compound  system  functional  remark  result
GeO2 (amorphous)  one N2 molecule  transition-state theory on r2SCAN on r2SCAN+rVV10 geometries  not checked against measurements; a learned potential made the glass; uncertain by an order of magnitude or more; a real film may be far more permeable; in some cells the top is approximate, as no saddle converged  log10 P (P in mol m⁻¹ s⁻¹ Pa⁻¹, dilute gas, 25 °C, median of 5 cells) -31.6; log10 P (P in mol m⁻¹ s⁻¹ Pa⁻¹, dilute gas, 200 °C, median of 5 cells) -25.5; log10 P (P in mol m⁻¹ s⁻¹ Pa⁻¹, dilute gas, 400 °C, median of 5 cells) -22.3
amorphous SiO2 of ordinary density, built by bond switching  one Cl2 molecule, at one cell's bottleneck, in a ring of 8 Si and 8 O atoms, centred 2.08 Å from the nearest atom of the undisturbed glass, closest contact Cl to O 2.68 Å  transition-state theory on r2SCAN+rVV10  not checked against measurements; the glass is a bond-switching model; uncertain by an order of magnitude or more; a real film may be far more permeable  log10 permeability coefficient (mol m⁻¹ s⁻¹ Pa⁻¹) for that cell at 200 °C, dilute gas -33.0; log10 permeability coefficient (mol m⁻¹ s⁻¹ Pa⁻¹) for that cell at 400 °C, dilute gas -27.9; log10 permeability coefficient (mol m⁻¹ s⁻¹ Pa⁻¹) for that cell at 900 °C, dilute gas -22.6
amorphous As2Se3  one He atom, at one cell's bottleneck, centred 1.68 Å from the nearest atom of the undisturbed glass, closest contact He to As 2.70 Å  transition-state theory on r2SCAN+rVV10  not checked against measurements; a learned potential made the glass; a lower path may be missing; uncertain by an order of magnitude or more; a real film may be far more permeable  log10 permeability coefficient (mol m⁻¹ s⁻¹ Pa⁻¹) for that cell at 25 °C, dilute gas -22.9; log10 permeability coefficient (mol m⁻¹ s⁻¹ Pa⁻¹) for that cell at 200 °C, dilute gas -19.3; log10 permeability coefficient (mol m⁻¹ s⁻¹ Pa⁻¹) for that cell at 400 °C, dilute gas -17.4
MgAl2O4 (amorphous)  one He atom  transition-state theory on PBE0-D3(BJ) on r2SCAN+rVV10 geometries  not checked against measurements; a learned potential made the glass; uncertain by an order of magnitude or more; a real film may be far more permeable  log10 P (P in mol m⁻¹ s⁻¹ Pa⁻¹, dilute gas, 25 °C, median of 5 cells) -39.7; log10 P (P in mol m⁻¹ s⁻¹ Pa⁻¹, dilute gas, 200 °C, median of 5 cells) -30.0; log10 P (P in mol m⁻¹ s⁻¹ Pa⁻¹, dilute gas, 400 °C, median of 5 cells) -25.1
ZrO2 (amorphous)  one triplet O2 molecule, one amorphous cell, at the diffusion path's bottleneck, nearest atom 0.95 Å from its center in the gas-free matrix, minimum penetrant–matrix distance O–Zr 2.18 Å  transition-state theory on r2SCAN+rVV10  not checked against measurements; a learned potential made the glass; bonds of the glass change; the search can miss sites where the gas takes an electron or reacts; for the intact gas, which may also react with the glass; the gas reacts beyond the saddle; a structure isn't fully relaxed; the gas is partly an ion, which semilocal DFT favours; some of the gas's spin passes to the glass; the top is approximate, as no saddle converged; uncertain by an order of magnitude or more; a real film may be far more permeable  log10 permeability coefficient (mol m⁻¹ s⁻¹ Pa⁻¹) for that cell at 25 °C, dilute gas -68.2; log10 permeability coefficient (mol m⁻¹ s⁻¹ Pa⁻¹) for that cell at 200 °C, dilute gas -49.0; log10 permeability coefficient (mol m⁻¹ s⁻¹ Pa⁻¹) for that cell at 400 °C, dilute gas -39.2
CaMgSi2O6 (amorphous)  one N2 molecule  transition-state theory on r2SCAN on r2SCAN+rVV10 geometries  not checked against measurements; a learned potential made the glass; uncertain by an order of magnitude or more; a real film may be far more permeable; in some cells a lower path may be missing  log10 P (P in mol m⁻¹ s⁻¹ Pa⁻¹, dilute gas, 25 °C, median of 5 cells) -53.9; log10 P (P in mol m⁻¹ s⁻¹ Pa⁻¹, dilute gas, 200 °C, median of 5 cells) -39.6; log10 P (P in mol m⁻¹ s⁻¹ Pa⁻¹, dilute gas, 400 °C, median of 5 cells) -32.3; log10 P (P in mol m⁻¹ s⁻¹ Pa⁻¹, dilute gas, 900 °C, median of 5 cells) -24.9
Al2SiO5 (amorphous)  one Kr atom  transition-state theory on PBE0-D3(BJ) on r2SCAN+rVV10 geometries  not checked against measurements; a learned potential made the glass; uncertain by an order of magnitude or more; a real film may be far more permeable; in some cells one of the path's saddles is unconfirmed, so the barrier may be too low  log10 P (P in mol m⁻¹ s⁻¹ Pa⁻¹, dilute gas, 25 °C, median of 5 cells) -72.9; log10 P (P in mol m⁻¹ s⁻¹ Pa⁻¹, dilute gas, 200 °C, median of 5 cells) -51.4; log10 P (P in mol m⁻¹ s⁻¹ Pa⁻¹, dilute gas, 400 °C, median of 5 cells) -40.4; log10 P (P in mol m⁻¹ s⁻¹ Pa⁻¹, dilute gas, 900 °C, median of 5 cells) -29.4
LaAlO3 (amorphous)  one Ar atom, at one cell's bottleneck, in a ring of 1 Al, 3 La and 4 O atoms, centred 1.14 Å from the nearest atom of the undisturbed glass, closest contact Ar to O 2.52 Å  transition-state theory on r2SCAN+rVV10  not checked against measurements; a learned potential made the glass; bonds of the glass change; uncertain by an order of magnitude or more; a real film may be far more permeable  log10 permeability coefficient (mol m⁻¹ s⁻¹ Pa⁻¹) for that cell at 25 °C, dilute gas -77.0; log10 permeability coefficient (mol m⁻¹ s⁻¹ Pa⁻¹) for that cell at 200 °C, dilute gas -53.8; log10 permeability coefficient (mol m⁻¹ s⁻¹ Pa⁻¹) for that cell at 400 °C, dilute gas -42.1
x = 1.5 composition of a-SiOₓ modeled by Si44O66  one Ar atom, at one cell's bottleneck, in a ring of 10 Si and 9 O atoms, centred 2.53 Å from the nearest atom of the undisturbed glass, closest contact Ar to O 2.73 Å  transition-state theory on r2SCAN+rVV10  not checked against measurements; the glass is a bond-switching model; uncertain by an order of magnitude or more; a real film may be far more permeable  log10 permeability coefficient (mol m⁻¹ s⁻¹ Pa⁻¹) for that cell at 25 °C, dilute gas -19.0; log10 permeability coefficient (mol m⁻¹ s⁻¹ Pa⁻¹) for that cell at 200 °C, dilute gas -17.2; log10 permeability coefficient (mol m⁻¹ s⁻¹ Pa⁻¹) for that cell at 400 °C, dilute gas -16.2; log10 permeability coefficient (mol m⁻¹ s⁻¹ Pa⁻¹) for that cell at 900 °C, dilute gas -15.2
a-SiO2 (1 OH per 6 Si, Si36O75H6 supercell)  one NH3 molecule, at one cell's bottleneck, in a ring of 11 Si and 11 O atoms, centred 2.21 Å from the nearest atom of the undisturbed glass, closest contact H to O 2.02 Å  transition-state theory on r2SCAN+rVV10  not checked against measurements; the glass is a bond-switching model; may hold only below about 10^-1 Pa; a lower path may be missing; uncertain by an order of magnitude or more; a real film may be far more permeable  log10 permeability coefficient (mol m⁻¹ s⁻¹ Pa⁻¹) for that cell at 25 °C, dilute gas -22.9
OSG (SiCOH) with one methyl group per Si atom (modeled as Si22C22O33H66)  one Kr atom  transition-state theory on rev-vdW-DF2 on r2SCAN+rVV10 geometries  not checked against measurements; the glass is a bond-switching model; uncertain by an order of magnitude or more; a real film may be far more permeable; in some cells the gas only turns or shifts at the saddle, or the top is approximate, as no saddle converged, or what the saddle joins is unconfirmed, or the barrier is only a lower bound for its path, or one of the path's saddles is unconfirmed, so the barrier may be too low  log10 P (P in mol m⁻¹ s⁻¹ Pa⁻¹, dilute gas, 25 °C, median of 5 cells) -21.9; log10 P (P in mol m⁻¹ s⁻¹ Pa⁻¹, dilute gas, 200 °C, median of 5 cells) -19.0; log10 P (P in mol m⁻¹ s⁻¹ Pa⁻¹, dilute gas, 400 °C, median of 5 cells) -17.4
GeS2 (amorphous)  one Kr atom  transition-state theory on r2SCAN+rVV10  not checked against measurements; a learned potential made the glass; uncertain by an order of magnitude or more; a real film may be far more permeable; in some cells what the saddle joins is unconfirmed, or the barrier is only a lower bound for its path  log10 P (P in mol m⁻¹ s⁻¹ Pa⁻¹, dilute gas, 25 °C, median of 5 cells) -25.6; log10 P (P in mol m⁻¹ s⁻¹ Pa⁻¹, dilute gas, 200 °C, median of 5 cells) -21.4; log10 P (P in mol m⁻¹ s⁻¹ Pa⁻¹, dilute gas, 400 °C, median of 5 cells) -19.2
Ga2O3 (amorphous)  one Kr atom  transition-state theory on rev-vdW-DF2 on r2SCAN+rVV10 geometries  not checked against measurements; a learned potential made the glass; uncertain by an order of magnitude or more; a real film may be far more permeable; in some cells a lower path may be missing, or the barrier is only a lower bound for its path  log10 P (P in mol m⁻¹ s⁻¹ Pa⁻¹, dilute gas, 25 °C, median of 5 cells) -95.9; log10 P (P in mol m⁻¹ s⁻¹ Pa⁻¹, dilute gas, 200 °C, median of 5 cells) -65.8; log10 P (P in mol m⁻¹ s⁻¹ Pa⁻¹, dilute gas, 400 °C, median of 5 cells) -50.5
TiSi2O6 (amorphous)  one H2O molecule  transition-state theory on rev-vdW-DF2 on r2SCAN+rVV10 geometries  not checked against measurements; a learned potential made the glass; uncertain by an order of magnitude or more; a real film may be far more permeable; in some cells one of the path's saddles is unconfirmed, so the barrier may be too low, or a lower path may be missing  log10 P (P in mol m⁻¹ s⁻¹ Pa⁻¹, dilute gas, 200 °C, median of 5 cells) -19.4; log10 P (P in mol m⁻¹ s⁻¹ Pa⁻¹, dilute gas, 400 °C, median of 5 cells) -18.3; log10 P (P in mol m⁻¹ s⁻¹ Pa⁻¹, dilute gas, 900 °C, median of 5 cells) -16.9
HfAl2O5 (amorphous)  one triplet O2 molecule, at one cell's bottleneck, in a ring of 3 Al, 2 Hf and 5 O atoms, centred 1.55 Å from the nearest atom of the undisturbed glass, closest contact O to Al 2.09 Å  transition-state theory on r2SCAN+rVV10  not checked against measurements; a learned potential made the glass; bonds of the glass change; the search can miss sites where the gas takes an electron or reacts; for the intact gas, which may also react with the glass; the gas is partly an ion, which semilocal DFT favours; the barrier is only a lower bound for its path; a lower path may be missing; uncertain by an order of magnitude or more; a real film may be far more permeable  log10 permeability coefficient (mol m⁻¹ s⁻¹ Pa⁻¹) for that cell at 25 °C, dilute gas -74.9; log10 permeability coefficient (mol m⁻¹ s⁻¹ Pa⁻¹) for that cell at 200 °C, dilute gas -53.0; log10 permeability coefficient (mol m⁻¹ s⁻¹ Pa⁻¹) for that cell at 400 °C, dilute gas -41.9
Y2Si2O7 (amorphous)  one H2O molecule, at one cell's bottleneck, in a ring of 4 Y, 3 Si and 7 O atoms, centred 1.3 Å from the nearest atom of the undisturbed glass, closest contact H to O 1.39 Å  transition-state theory on r2SCAN+rVV10  not checked against measurements; a learned potential made the glass; bonds of the glass change; may hold only below about 10^-6 Pa; for the intact gas, which may also react with the glass; one of the path's saddles is unconfirmed, so the barrier may be too low; a lower path may be missing; the top is approximate, as no saddle converged; uncertain by an order of magnitude or more; a real film may be far more permeable  log10 permeability coefficient (mol m⁻¹ s⁻¹ Pa⁻¹) for that cell at 25 °C, dilute gas -32.4
amorphous Hf2Si2O5N2  one H2 molecule  transition-state theory on PBE0-D3(BJ) on r2SCAN+rVV10 geometries  not checked against measurements; a learned potential made the glass; uncertain by an order of magnitude or more; a real film may be far more permeable; in some cells what the saddle joins is unconfirmed, or the barrier is only a lower bound for its path  log10 P (P in mol m⁻¹ s⁻¹ Pa⁻¹, dilute gas, 25 °C, median of 5 cells) -31.7; log10 P (P in mol m⁻¹ s⁻¹ Pa⁻¹, dilute gas, 200 °C, median of 5 cells) -25.0; log10 P (P in mol m⁻¹ s⁻¹ Pa⁻¹, dilute gas, 400 °C, median of 5 cells) -21.6; log10 P (P in mol m⁻¹ s⁻¹ Pa⁻¹, dilute gas, 900 °C, median of 5 cells) -18.1
amorphous SiC:H dielectric whose H atomic fraction is 42% (represented by Si40C44H60)  one CH4 molecule, at one cell's bottleneck, in a ring of 9 Si and 9 C atoms, centred 1.29 Å from the nearest atom of the undisturbed glass, closest contact H to H 1.69 Å  transition-state theory on r2SCAN+rVV10  not checked against measurements; the glass is a bond-switching model; uncertain by an order of magnitude or more; a real film may be far more permeable  log10 permeability coefficient (mol m⁻¹ s⁻¹ Pa⁻¹) for that cell at 25 °C, dilute gas -63.0; log10 permeability coefficient (mol m⁻¹ s⁻¹ Pa⁻¹) for that cell at 200 °C, dilute gas -45.5; log10 permeability coefficient (mol m⁻¹ s⁻¹ Pa⁻¹) for that cell at 400 °C, dilute gas -36.6